Simulation summary

## Al₇Ag₄ (space group P1), substitutional Mg on the Ag site (MgAg) (site 2 of 4), site fraction 1/12
MACE-MPA-0 (machine-learned potential) results
remark: doubtful
substitutional energy: -0.04 eV

## ZrHfSbAs (space group P6₃mc), substitutional Ta on the Zr site (TaZr), site fraction 1/8
DFT (PBEsol) results
substitutional energy: 1.97 eV

## LaRh2Si2N (space group I4/mmm), F substituting for N, 1 in 5
SevenNet-l3i5 (machine-learned potential) results
substitutional energy: -2.01 eV

## InZrSc (space group P6₃/mmc), substitutional Pb on the In site (PbIn), site fraction 1/12
DFT-LDA results
remark: doubtful: it includes the strain energy of another functional's geometry
substitutional energy: -0.25 eV

## ordered Hf₀.₈Zr₀.₂S₂ (space group P3̄m1), substitutional In on the Hf site (InHf) (site 2 of 2), site fraction 1/12
PET-OMat-S+D3(BJ) (machine-learned potential) results
substitutional energy: 4.54 eV

## RhZrP (space group Pnma), substitutional Au on the Rh site (AuRh), site fraction 1/8
DFT-LDA results
remark: doubtful: it includes the strain energy of another functional's geometry
substitutional energy: 2.23 eV

## Na3MoCl6 (space group P-31c), Nb substituting for Mo, 1 in 4
r2SCAN meta-GGA results
remark: doubtful: the run may have ended in a false, metastable or unconverged electronic or spin state
substitutional energy: -0.79 eV

## Ga₃PAsSb (space group P4̄m2), substitutional Bi on the As site (BiAs), site fraction 1/4
r2SCAN meta-GGA results
substitutional energy: 1.18 eV

## Al₄Ga₃ZnSr₂ (space group P4̄m2), substitutional Cd on the Ga site (CdGa) (4-fold site), site fraction 1/12
TM results
remark: doubtful: it includes the strain energy of another functional's geometry
substitutional energy: 0.58 eV

## RuPt (space group C2/m), Zn substituting for Pt, 1 in 18
SevenNet-0 (machine-learned potential) results
substitutional energy: -0.95 eV

## Ag3Cu (space group P4/nmm), Zn substituting for Ag (site 3 of 3), 1 in 24
DFT (PBEsol) results
substitutional energy: -0.30 eV

## Ni₄Nb₅P₄ (space group P1̄), substitutional Au on the Ni site (AuNi), site fraction 1/8
SCAN+rVV10 results
remark: doubtful: it includes the strain energy of another functional's geometry
substitutional energy: 1.82 eV